First-principles data

Task: estimate the hybrid DFT (HSE06) result for neutral C at an interstitial site in orthorhombic zirconium monogermanide (ZrGe) (Cmcm, orthorhombic) (24-atom cell).
Answer: density of states within about 0.4 eV of the Fermi level 0.314 states/eV per atom

Task: estimate the r²SCAN+rVV10 result for monoclinic Ni4 Sc1 Ti7 (Cm, monoclinic) (far pair).
Answer: density of states within about 0.4 eV of the Fermi level 1.128 states/eV per atom and interaction energy of the pair (negative for attraction) -0.286 eV

Q: What does rev-vdW-DF2 give for a neutral vacant Fe site (next to 8 Fe) in tetragonal Fe5 Ga1 Ge2 (I4/mmm, tetragonal) (32-atom cell)?
A: The density of states within about 0.4 eV of the Fermi level is 1.053 states/eV per atom, the spin polarisation near the Fermi level is -1.75 %, the net spin moment of the cell is 7.784 μB and the largest spin moment on one atom is 2.316 μB.

Q: What does hybrid DFT (HSE06) give for Ga substituting for In in HfPdIn2 (P4/mmm) (1 in 16)?
A: The density of states within about 0.4 eV of the Fermi level is 0.322 states/eV per atom.

Task: estimate the DFT-PBEsol result for monoclinic Mo2 V9 (C2/m, monoclinic).
Answer: density of states within about 0.4 eV of the Fermi level 1.346 states/eV per atom

Task: estimate the hybrid DFT (HSE06) result for neutral O at an interstitial site in trigonal C4 Mo2 Si1 Ti1 (P3m1, trigonal) (32-atom cell).
Answer: density of states within about 0.4 eV of the Fermi level 0.192 states/eV per atom

Task: estimate the DFT (LDA) result for monoclinic Au7 Mn1 (C2/m, monoclinic).
Answer: density of states within about 0.4 eV of the Fermi level 0.341 states/eV per atom, spin polarisation near the Fermi level -15.15 % and largest spin moment on one atom 3.838 μB

Q: What does DFT-PBEsol give for Y2ZnSn (P-1)?
A: The density of states within about 0.4 eV of the Fermi level is 0.947 states/eV per atom.

Task: estimate the hybrid DFT (HSE06) result for Ni at the Au position in tetragonal Au2 Bi1 Pd2 (P4/mbm, tetragonal) (1 in 12).
Answer: density of states within about 0.4 eV of the Fermi level 0.350 states/eV per atom and spin polarisation near the Fermi level -1.11 %

Q: What does DFT (r2SCAN) give for tetragonal Cu1 Ga1 N1 Sr1 (P4/nmm, tetragonal)?
A: The density of states within about 0.4 eV of the Fermi level is 0.279 states/eV per atom.

Task: estimate the mBEEF result for monoclinic Ag1 Ga2 La8 (C2/m, monoclinic).
Answer: density of states within about 0.4 eV of the Fermi level 1.082 states/eV per atom

Task: estimate the optPBE-vdW result for Co2PtNi3 (C2/m).
Answer: density of states within about 0.4 eV of the Fermi level 1.256 states/eV per atom, spin polarisation near the Fermi level -60.88 % and largest spin moment on one atom 1.787 μB

Task: estimate the DFT-PBEsol result for a neutral vacant Ti site (site 1 of 2) in orthorhombic O1 Ti3 Zn1 (Cmcm, orthorhombic) (30-atom cell).
Answer: density of states within about 0.4 eV of the Fermi level 0.729 states/eV per atom

Q: What does DFT-PBEsol give for a neutral Al-on-Zn antisite (site 1 of 3) in tetragonal Al1 Ge3 Sr2 Zn4 (P-4m2, tetragonal) (30-atom cell)?
A: The density of states within about 0.4 eV of the Fermi level is 0.228 states/eV per atom.

Task: estimate the TM result for a substitutional Be impurity in hcp cobalt (P6<sub>3</sub>/mmc, hexagonal) (1 in 36).
Answer: density of states within about 0.4 eV of the Fermi level 0.923 states/eV per atom, spin polarisation near the Fermi level -64.43 % and largest spin moment on one atom 1.672 μB

Task: estimate the r²SCAN+SOC result for a neutral He interstitial in CaPdAs2 (P21/m) (32-atom cell).
Answer: density of states within about 0.4 eV of the Fermi level 0.333 states/eV per atom